[r²SCAN+rVV10] clean (110) facet of GaAs, etch step *Ga + *AsH2 + HCl(g) → *Ga-Cl + AsH3(g) (HCl turning AsH2 into AsH3; once the site has reacted with 2 HCl), 1.35 nm² surface cell: equilibrium length of the product's new Ga-Cl bond = 2.21 angstrom